First-principles data

compound & space group & system & functional & remark & E$_{f}$ [eV] \\
\hline
MgCdSe2 & P3m1 & neutral Cd vacancy (site 1 of 3), 48-atom cell, from the pure elements & OFR2 & doubtful: it includes the strain energy of another functional's geometry & 3.71 \\
Sn$_{3}$Si$_{5}$ & No. 6 & neutral point defect V$_\text{Si}$ (site 5 of 5), 32-atom cell, Sn-rich & rev-vdW-DF2 & doubtful: it includes the strain energy of another functional's geometry & 2.21 \\
TiCo2Pt & P4/mmm & neutral Pt vacancy, 32-atom cell, from the pure elements & DFT-r2SCAN & doubtful: the cells may be in different spin or electronic states, so their differences needn't come from the stated change & 0.90 \\
CdHgSSe & Pmn21 & neutral S-on-Se antisite, 32-atom cell, from the pure elements & MS1 & doubtful: it includes the strain energy of another functional's geometry & -0.03 \\
Cs$_{2}$NaVF$_{6}$ & No. 166 & neutral point defect Va$_\text{V}$ (site 2 of 2), 40-atom cell, from the pure elements & DFT-r2SCAN & doubtful: the run may have ended in a false, metastable or unconverged electronic or spin state & 10.72 \\
Ba$_{2}$LaZrO$_{6}$ & No. 12 & neutral point defect V$_\text{Ba}$, 30-atom cell, from the pure elements & DFT-PBEsol & doubtful: a reported test of magnetic order or of stability may not show what is said of it & 6.97 \\
Hf$_{5}$Se$_{7}$Te$_{3}$ & No. 8 & neutral point defect Te$_\text{i}$, 30-atom cell, from the pure elements & vdW-DF-cx & doubtful: it includes the strain energy of another functional's geometry & 2.29 \\
NaBaTa$_{2}$O$_{6}$ & No. 65 & neutral point defect V$_\text{O}$ (site 2 of 2), 30-atom cell, from the pure elements & DFT-PBEsol & - & 6.68 \\
BaIrPtO$_{6}$ & No. 149 & neutral point defect Pt$_\text{i}$, 27-atom cell, from the pure elements & SevenNet-0 (machine-learned potential) & - & 1.15 \\
Mg4ZnIn5 & P-1 & neutral Mg interstitial, 30-atom cell, from the pure elements & PET-MAD-S 1.6 (machine-learned potential) & doubtful: a label or description may not fit the structure that was computed & 0.51 \\
Sc5RuNi2 & I4/mcm & neutral Ni vacancy, 32-atom cell, from the pure elements & DFT-HSE06 & doubtful: it includes the strain energy of another functional's geometry & 1.14 \\
Nb6PdGa & Pm-3 & neutral Nb-on-Ga antisite, 32-atom cell, from the pure elements & MACE-MPA-0 (machine-learned potential) & - & 0.84 \\